First-principles data

a 6-atom Zn cluster on θ-TaN(0001), with a full layer of NH in the places of the next N (lowest form found, unreacted with the surface) was studied in PBEsol (remark: the same calculation in r2SCAN+rVV10 missed its lab check; includes a change of depth between the clusters; a larger cell may hold a lower, longer shape; an idealized termination), where its energy to split into adsorbed clusters of 4 and 2 atoms equals 1.62 eV.